DFT results

We ran r2SCAN+U on triclinic Fe₃Pa(BO₃)₄ in P1, triclinic and found that its nearest neighbours (B–O) is 1.35 Å, its nearest neighbours (Fe–O) is 1.98 Å and its nearest neighbours (Pa–O) is 2.17 Å.

When monoclinic LiZr₅P₆ in C2/m, monoclinic is calculated with DFT (r2SCAN), the colour CIELAB (L*) is 68, the colour CIELAB (a*) is 1, the colour CIELAB (b*) is -2 and the colour CIELAB (C*) is 2.

We ran DFT (r2SCAN) on orthorhombic ScIrSi₂ in Pnma, orthorhombic and found that its mean Bader basin volume (Sc) is 10.2 Å³, its mean Bader basin volume (Ir) is 22.1 Å³ and its mean Bader basin volume (Si) is 14.3 Å³.

We ran DFT (r2SCAN) on Ti2NbNi2Al5 in P4/mbm and found that its energy of formation is -0.49 eV per atom.

We ran DFT (r2SCAN) on tetragonal Y₅Rh₄Au in P4/mmm, tetragonal and found that its elastic constant (C11) is 157 GPa, its elastic constant (C12) is 96.6 GPa, its elastic constant (C13) is 78.7 GPa, its elastic constant (C33) is 176 GPa, its elastic constant (C44) is 36.0 GPa and its elastic constant (C66) is 34.3 GPa.

We ran hybrid DFT (HSE06) on orthorhombic AgZn₂F₅ in Cmcm, orthorhombic and found that its calculated band gap is 3.42 eV.

We ran DFT (r2SCAN) on orthorhombic Ta₂C in Pbcn, orthorhombic and found that its elastic constant (C11) is 501 GPa, its elastic constant (C12) is 199 GPa, its elastic constant (C13) is 161 GPa, its elastic constant (C22) is 438 GPa, its elastic constant (C23) is 201 GPa and its elastic constant (C33) is 474 GPa.

We ran DFT (r2SCAN) on Ba2RhAu3Sn4 in P-4m2 and found that its width of hyperbolic range is 0.00 eV and its mean interband ε2 from 800 to 2500 nm is 31.

We ran DFT (r2SCAN) on Ca6MgIn in I4/mmm and found that its mean Bader charge (Ca) is 0.70 e, its mean Bader charge (Mg) is -1.66 e and its mean Bader charge (In) is -2.57 e.

When hexagonal Ti₃Au₂In₃ in P6̄2m, hexagonal is calculated with DFT (r2SCAN), the volume is 19.0 Å³ per atom.

When Gd2Zn17 in R-3m is calculated with DFT (r2SCAN), the states at the Fermi level per eV per atom of its element (Gd 5d) is 0.66, the states at the Fermi level per eV per atom of its element (Gd 4f) is 0.035 and the states at the Fermi level per eV per atom of its element (Zn 3d) is 0.005.

We ran hybrid DFT (HSE06) on Ga4SnSe7 in Pc and found that its calculated band gap is 2.61 eV. Experiment gives Ga4SnSe7 (Pc) a band gap of 2.55 eV (monoclinic, single crystal).